formula & case & functional & remark & result \\
\hline
InGaZnO$_{4}$ (amorphous, quench rate = 3 K/ps) & O atom (bonded to 1 In and 2 Ga; 2.73 Å from the defect) at an O vacancy (charge +2; the missing O was bonded to 3 In; nearest metals In at 2.2 Å, In at 2.3 Å, In at 2.4 Å, Zn at 2.8 Å and Ga at 3.4 Å) & LAK on r²SCAN geometries & such values missed their lab check; a learned potential made the glass; includes a lasting rearrangement of the glass & ¹⁷O quadrupole coupling constant (C_Q) 5.88 MHz \\
gaseous SnH3(CF3)⁺ & doublet, cation of: trihydrido(trifluoromethyl)tin & ωB97X-D3(BJ) & - & Hirshfeld charge on Sn 0.69 e; Hirshfeld charge q(H) per atom 0.00 e; Hirshfeld partial charge of the trifluoromethyl (CF₃) ligand 0.32 e; Hirshfeld spin on Sn 0.20; unpaired spin population on each hydrogen from Hirshfeld analysis 0.01; CF3 Hirshfeld spin population 0.76 \\